Computed values

## PtSSe/HfS₂ stack with the upper layer slid 5/12 of the long diagonal away from AbC CbA stacking, PtSSe uppermost in Se-Pt-S order from the bottom, sites lettered from the bottom, anions upper-case, strained to a shared lattice, AbC AcB at 1/3
r2SCAN+rVV10 results
remark: not checked against measurements
total energy minus that of the AbC AcB-stacked structure: 10.00 meV per unit cell
spacing of the atomic planes bounding the van der Waals gap: 3.174 Å
electrostatic potential difference (vacuum above minus vacuum below): -725.5 mV